First-principles data

According to PBEsol, K2CoF2Br2 [C2/m] has a largest spin moment on one atom of 2.510 μB.
At the HISS level, clinopyroxene CaZnGe2O6 [C2/c] shows a calculated band gap of 5.58 eV.
According to r2SCAN, a (1 1 0)-oriented surface of Cu2Au5 [C2/c, no. 15] (8.9-Å-thick slab) has a mean distance to the nearest neighbour of 2.647 Å, a distance between the film's outermost nuclei of 7.797 Å and a shortest distance between two atoms of 2.560 Å.
At the r2SCAN level, a (1 1 0)-oriented surface of AlCu2Ag [P4mm, no. 99] (4.3-Å-thick slab) (remark: doubtful: the cells may differ in a second way, such as a distortion that only some of them made, so their differences needn't come from the stated change) shows a surface energy of 1.24 J/m2.
According to r2SCAN, a (1 0 0)-oriented surface of Ga3PtBa [I4mm, no. 107] (8.9-Å-thick slab) has a mean distance to the nearest neighbour of 2.708 Å, a distance between the film's outermost nuclei of 7.057 Å and a shortest distance between two atoms of 2.516 Å.
According to PBEsol+D3, a Te atom occupying a Cl lattice site in AuKCl2 [P63/mmc, no. 194] (1-in-16 replacement) has a net spin moment of the cell of 1 μB and a largest spin moment on one atom of 0.863 μB.
At the r2SCAN level, Ca4Ag16Bi3Sb [P-43m] shows a density of 8.540 g/cm³, a mean distance to the nearest neighbour of 2.979 Å, a lattice constant a of 8.002 Å, a mean distance from Bi to its 16 nearest neighbours of 3.358 Å and a mean distance from Sb to its 16 nearest neighbours of 3.348 Å.
According to PBEsol, the neutral B interstitial in Pb2Ag5O6 [P-31m, no. 162] (26-atom supercell) has a density of states within about 0.4 eV of the Fermi level of 0.089 states/eV per atom.
At the r2SCAN level, a (11-20)-oriented surface of CrTl2NaCl6 [P-3m1, no. 164] (13.8-Å-thick slab) shows an ionization energy of 6.95 eV.
According to PBEsol, a neutral Al antisite on the Ti site (6-fold site) in Al2Ta2Ti3C3 [R-3m, no. 166] (pure-element reservoirs, 40-atom supercell) has a defect formation energy of 2.91 eV.
At the LDA level, a (1 0 0)-oriented surface of KHBr2 [I4/mcm, no. 140] (3.6-Å-thick slab) shows a calculated band gap of 4.60 eV.
At the LDA level, a neutral vacant Rb site in HfAg2RbCsSe4 [P2, no. 3] (pure-element reservoirs, 36-atom supercell) (remark: doubtful: it includes the strain energy of another functional's geometry) shows a defect formation energy of 3.07 eV.
At the PBEsol level, a P atom occupying a Sb lattice site (site 2 of 2) in Au2RbCs3Sb2 [Pm, no. 6] (1-in-8 replacement) shows a lattice constant a of 6.508 Å, a lattice constant b of 7.075 Å, a lattice constant c of 7.244 Å, a mean distance from the doped site to its 2 nearest neighbours of 2.365 Å and a change in volume per atom of -1.361 %.
In the lab, Si0.5Ge0.5 (alloy, amorphous) shows an optical gap of 1.43 eV (film, hydrogenated a-Si,Ge:H, about 50 at.% Ge, magnetron sputtered, Tauc plot). According to HSE06@PBE, the (010) surface of SiGe [Cm] (3.9 Å film, hydrogen-capped) has a calculated band gap of 2.80 eV.
At the PET-OMat-S (machine-learned potential) level, Co8Pt3 [C2/m] shows a shear modulus (Hill average) of 90.22 GPa, a Young's modulus (Hill average) of 212.4 GPa, a Poisson's ratio (Hill average) of 0.177, a longitudinal speed of sound in a polycrystal of 4.207 km/s, a transverse speed of sound in a polycrystal of 2.634 km/s and an elastic Debye temperature of 374.5 K.
At the PBEsol level, a slab model of the (010) surface of Au5Sc (around 8 Å in thickness) shows a density of states within about 0.2 eV of the Fermi level of 0.481 states/eV per atom.
According to MS0, a (1 0 0)-oriented surface of In2Se5 [I4/m, no. 87] (10.9-Å-thick slab) has an ionization energy of 6.19 eV.
At the r2SCAN level, Ni8PdAgSr2 [P-6m2, no. 187] shows an energy of formation of 0.00 eV/atom.
At the HSE12 level, a vanadium atom occupying a Mo lattice site (site 4 of 5) in Mo5WTa2N8 [P3m1, no. 156] (x_V = 20%) shows a density of states within about 0.4 eV of the Fermi level of 0.246 states/eV per atom.
At the r2SCAN-L level, a (1 0 0)-oriented surface of Ga3MgCa [I-4m2, no. 119] (8.5-Å-thick slab) shows a work function of 3.68 eV.
At the LDA level, Mg5Zn3O8 [Pm] shows a calculated band gap of 2.31 eV.
According to r2SCAN, a (0 0 1)-oriented surface of NbScB3 [Cmcm, no. 63] (6.2-Å-thick slab) has a calculated band gap of 0.00 eV.
At the HSE06 level, a (0 1 0)-oriented surface of Co2FeB [Pnma, no. 62] (13.0-Å-thick slab) (remark: doubtful) shows a work function of 3.92 eV.
At the PBEsol level, Pd4Pt5Ru [P4/mmm, no. 123] shows a density of states within about 0.2 eV of the Fermi level of 1.581 states/eV per atom.